Simulation summary

LAK on r²SCAN geometries predicts that an O atom (bonded to 2 Ga and 1 Zn at 1.83 to 1.91 Å) in Ga-Zn-O in the amorphous phase (Ga:Zn at. ratio 2:1) (melt-quench model no. 7, without defects) (remark: such values missed their lab check; a learned potential made the glass) has an oxygen-17 quadrupolar coupling C_Q of 3.60 MHz. r2SCAN gives an O atom (bonded to 2 Ga and 2 Zn; 2.86 Å from the defect) at an O vacancy holding two H (charge +2; as one H on metal and a hydroxyl; the missing O was bonded to 1 Ga and 2 Zn; nearest metals Ga at 1.7 Å, Zn at 2.1 Å, Zn at 2.1 Å, Zn at 2.9 Å and Zn at 3.8 Å) in Ga-Zn-O in the amorphous phase (Ga:Zn at. ratio 1:1) (remark: such values missed their lab check; a learned potential made the glass) an oxygen-17 quadrupolar coupling C_Q of 3.22 MHz and an EFG tensor asymmetry of 0.24.